Calculated properties

* AgRu₃Y₂ in #166: r2SCAN volume per atom 18.4 Å³/atom
* SnAuCu in #139, +3.6% axial strain along [100] at fixed cross-section: SevenNet-l3i5 (machine-learned potential) E(ε) − E(0) 7.990 meV atom⁻¹, uniaxial tensile stress (negative in compression) 3.610 GPa
* SnCu₆Sr₂ in #12: PET-OMat-S (machine-learned potential) volume per atom 19.1 Å³/atom
* Ir₂P₃N in #4: r2SCAN volume per atom 13.9 Å³/atom
* Al₃Ag₃Co₂ in #123, at p = 7.5 GPa: HSE06 net magnetic moment μ 0.33 μ_B/atom
* Ni₂Mo₃Nb₄ in #164: r²SCAN+rVV10 D(E) averaged from about 0.2 eV below to about 0.2 eV above E_F 1.047 states/eV per atom
* SnGaMn₄ in #65: PBEsol+DMFT maximum dynamically screened moment of a d shell in the paramagnetic state 0.693 μB, largest instantaneous d-shell magnetic moment 2.142 μB, QP mass enhancement 1.848
* Ti₂Ta in #227: WC net magnetic moment μ 0.52 μ_B/atom
* Ti2AlN in P63/mmc, -1.6% uniaxial strain along [0001]: r2SCAN D(E) averaged from about 0.2 eV below to about 0.2 eV above E_F 0.441 states/eV per atom, E(ε) − E(0) 2.882 meV atom⁻¹, uniaxial tensile stress (negative in compression) -4.454 GPa
* Sn₂MoS₄Se₂ in #12, (001) biaxial strain, ε = +2%: r²SCAN+rVV10 D(E) averaged from about 0.2 eV below to about 0.2 eV above E_F 0.276 states/eV per atom, spin polarization near the Fermi level 76.60 %, largest local spin magnetic moment μ_spin 1.766 μB, E(ε) − E(0) 7.597 meV atom⁻¹, average in-plane stress (tensile positive) 2.267 GPa
* Cr₂InGaO₈ in #164: r2SCAN min. optical phonon freq. at Γ (imag. as negative) -58.04 1/cm
* Ga₄BNAs₄ in #44: r2SCAN volume per atom 18.5 Å³/atom
* SeOF2 in P21/m: HSE06+D3 calculated direct gap E_g,dir 5.761 eV, isotropic shear modulus μ (Hill approximation) 4.78 GPa, Young's modulus (Voigt–Reuss–Hill average) 12.39 GPa, polycrystalline Poisson's ratio ν (Hill average) 0.296
* SnTiBa₂S₆ in #99, (001) biaxial strain, ε = -0.8%: r²SCAN+rVV10 D(E) averaged from about 0.2 eV below to about 0.2 eV above E_F 0.178 states/eV per atom
* C6H2B2Cl2Se4 in P-1, at 2 GPa: optB88-vdW calculated direct gap E_g,dir 2.980 eV
* V₃CuO₈ in #12, (010) biaxial strain, ε = +1%: HSE06 (remark: doubtful: the result may have an error that comes from the set-up or the analysis) net magnetic moment μ 0.00 μ_B/atom
* SnO₂ in #194: r2SCAN crystal density 2.897 g/cm³, mean distance to the closest neighbouring atom 1.914 Å, unit cell dimension a 6.253 Å, c-axis lattice parameter 10.20 Å, mean distance between the tin site and the 4 closest atoms 1.914 Å; vs experimental value: SnO2 (cassiterite, P42/mnm): density 6.992 g/cm³ (X-ray density)
* MoWNbSe₆ in #8: optB88-vdW (remark: doubtful: it includes the strain energy of another functional's geometry) heat of formation -0.68 eV per atom
* G-phase Al₁₂Mn: r2SCAN unit cell dimension a 7.406 Å, crystal density 3.096 g/cm³, mean distance to the closest neighbouring atom 2.641 Å, minimum distance from Al to its nearest neighbors 2.641 Å, longest Al–neighbour distance in the first coordination sphere 2.894 Å; vs experimental value: a = 7.5 Å (1/0 cubic approximant)
* ZnMn₂W in #123: HSE06 (remark: doubtful) C44 91.59 GPa, polycrystalline Poisson's ratio ν (Hill average) 0.218, longitudinal sound speed in the polycrystalline material 4.613 km s⁻¹, polycrystalline transverse sound velocity 2.771 km s⁻¹, Θ_D (elastic) 366.8 K
* GaNi2Al in Fm-3m: PBEsol+DMFT maximum dynamically screened moment of a d shell in the paramagnetic state 0.037 μB, largest instantaneous d-shell magnetic moment 0.941 μB, QP mass enhancement 1.176
* AlIn₃P₂Sb₂ in #38, -1% uniaxial strain parallel to [100]: PBEsol E(ε) − E(0) 0.681 meV atom⁻¹, uniaxial tensile stress (negative in compression) -0.751 GPa
* Pt₄TaLa₂Si₃ in #115, same cell size and shape as Ca₂TaPt₄Si₃: r2SCAN calculated bandgap energy 0.00 eV
* Co₄Ni₂MoNb in #65: OFR2 calculated bandgap energy 0.00 eV